Simulation summary

With r²SCAN, we obtain for intermetallic MgAg3Zn3 in #176 a C11 of 118 GPa, a C12 of 81.1 GPa, a C13 of 73.5 GPa, a C33 of 139 GPa and a C44 of 32.1 GPa.